Simulation summary

[PBE] tungsten triselenide (P4/nmm): volumetric mass density = 4.587 g/cc, average nearest-neighbor distance = 2.360 Å, a = 6.707 Å, Se-site bond distance averaged over the first neighbor shell = 2.417 Å
[PBE] WVHf2Si4 (Pmmm): volumetric mass density = 9.351 g/cc, average nearest-neighbor distance = 2.571 Å, a = 3.647 Å, b lattice parameter = 4.573 Å, c-axis length = 7.497 Å, mean distance between the tungsten site and the 12 closest atoms = 2.777 Å
[PBE] Zr2PbSrO6 (P4/mmm): volumetric mass density = 6.514 g/cc, average nearest-neighbor distance = 2.258 Å, a = 4.180 Å, c-axis length = 8.365 Å, mean distance between the zirconium site and the 6 closest atoms = 2.091 Å
[PBEsol] ScYLa2O6 (Amm2): volumetric mass density = 5.724 g/cc, average nearest-neighbor distance = 2.195 Å, a = 3.752 Å, b lattice parameter = 9.263 Å, c-axis length = 8.475 Å, mean distance between the scandium site and the 4 closest atoms = 1.986 Å
[r2SCAN] pentlandite nonacobalt octasulfide, [001] axis strained uniaxially by -3%: volumetric mass density = 5.776 g/cc, average nearest-neighbor distance = 2.113 Å, smallest first-neighbour distance of cobalt = 2.070 Å, longest Co bond length in the first coordination shell = 2.462 Å, mean transverse strain ε_trans = 0.861 % [observed: unstrained Co9S8 (Fm-3m): density = 5.321 g/cm³ (pycnometry)]
[PBEsol] MoNbN2 (P3m1): volumetric mass density = 8.855 g/cc, average nearest-neighbor distance = 2.179 Å, a = 2.867 Å, c-axis length = 17.14 Å, mean distance between the niobium site and the 6 closest atoms = 2.207 Å
[PBE] CsAlOS (Pmm2): volumetric mass density = 3.755 g/cc, average nearest-neighbor distance = 2.243 Å, a = 3.346 Å, b lattice parameter = 3.874 Å, c-axis length = 7.093 Å, mean distance between the aluminum site and the 2 closest atoms = 1.881 Å
[PBE] ordered Ga0.5In0.5N (R-3m): volumetric mass density = 7.744 g/cc, average nearest-neighbor distance = 2.217 Å, a = 3.177 Å, c-axis length = 15.64 Å, mean distance between the gallium site and the 6 closest atoms = 2.182 Å
[PBEsol] AlBNP (Pmm2): volumetric mass density = 3.102 g/cc, average nearest-neighbor distance = 1.787 Å, a = 2.750 Å, b lattice parameter = 3.381 Å, c-axis length = 4.765 Å, mean distance between the phosphorus site and the 2 closest atoms = 2.015 Å
[PBE] tin carbide (R3m): volumetric mass density = 6.609 g/cc, average nearest-neighbor distance = 2.200 Å, a = 3.594 Å, c-axis length = 44.06 Å, mean distance between the tin site and the 4 closest atoms = 2.201 Å
[PBE] ZrTaSi2 (Pmmn): volumetric mass density = 7.936 g/cc, average nearest-neighbor distance = 2.638 Å, a = 3.713 Å, b lattice parameter = 7.495 Å, c-axis length = 4.937 Å, mean distance between the tantalum site and the 6 closest atoms = 2.640 Å
[PBEsol] Hf2VN3 (Immm), spins alternating (001) planes: volumetric mass density = 11.74 g/cc, average nearest-neighbor distance = 2.174 Å
[PBE] ordered BaZr0.5Hf0.5O3 (Fm-3m): volumetric mass density = 7.122 g/cc, average nearest-neighbor distance = 2.274 Å, a = 8.421 Å, mean distance between the hafnium site and the 6 closest atoms = 2.095 Å
[PBE] BiLa3O4Cl4 (I4mm): volumetric mass density = 5.822 g/cc, average nearest-neighbor distance = 2.618 Å, a = 5.775 Å, c-axis length = 14.22 Å, mean distance between the bismuth site and the 4 closest atoms = 2.297 Å
[PBEsol] ZrFe2PbO6 (R3): volumetric mass density = 7.175 g/cc, average nearest-neighbor distance = 2.010 Å, a = 5.386 Å, c-axis length = 13.99 Å, mean distance between the zirconium site and the 6 closest atoms = 2.118 Å
[PBE+D3(BJ)] ScAuI4 (C2/m): volumetric mass density = 5.962 g/cc, average nearest-neighbor distance = 2.891 Å, a = 13.60 Å, b lattice parameter = 4.129 Å, c-axis length = 7.489 Å, lattice angle β of the conventional cell = 96.97 degrees
[rev-vdW-DF2] GePb4C5 (R3m): volumetric mass density = 7.966 g/cc, average nearest-neighbor distance = 1.939 Å, a = 3.528 Å, c-axis length = 55.77 Å, Pb-site bond distance averaged over the first neighbor shell = 2.455 Å
[r2SCAN] Hf3Sr2BaO9 (P-3m1): volumetric mass density = 7.821 g/cc, average nearest-neighbor distance = 2.225 Å, a = 5.835 Å, c-axis length = 7.143 Å, mean distance between the hafnium site and the 6 closest atoms = 2.063 Å
[rev-vdW-DF2] GaBAsSb (R3m): volumetric mass density = 5.660 g/cc, average nearest-neighbor distance = 2.270 Å, a = 3.319 Å, c-axis length = 25.57 Å, mean distance between the arsenic site and the 3 closest atoms = 2.029 Å
[PBEsol] ordered Hf0.5Zr0.5Se2 (I-4m2): volumetric mass density = 6.414 g/cc, average nearest-neighbor distance = 2.632 Å, a = 5.270 Å, c-axis length = 10.92 Å, mean distance between the selenium site and the 3 closest atoms = 2.638 Å
[PBE] iron(II) aluminate spinel, [110] axis strained uniaxially by +1%: volumetric mass density = 4.161 g/cc, average nearest-neighbor distance = 1.940 Å, smallest first-neighbour distance of aluminum = 1.930 Å, longest Al bond length in the first coordination shell = 1.945 Å, mean transverse strain ε_trans = -0.322 % [observed: unstrained FeAl2O4 (spinel (hercynite), Fd-3m): density = 4.2 g/cm³]
[PBEsol] NiCu5 (P-6m2): volumetric mass density = 9.332 g/cc, average nearest-neighbor distance = 2.494 Å, a = 2.499 Å, c-axis length = 12.38 Å, mean distance between the nickel site and the 12 closest atoms = 2.494 Å
[LDA] W3Al (Fm-3m): volumetric mass density = 16.00 g/cc, average nearest-neighbor distance = 2.692 Å, a = 6.216 Å, mean distance between the aluminum site and the 8 closest atoms = 2.692 Å
[r2SCAN] AlTa (Cmmm): volumetric mass density = 10.43 g/cc, average nearest-neighbor distance = 2.817 Å, a = 3.798 Å, b lattice parameter = 4.161 Å, c-axis length = 4.190 Å, mean distance between the tantalum site and the 12 closest atoms = 2.866 Å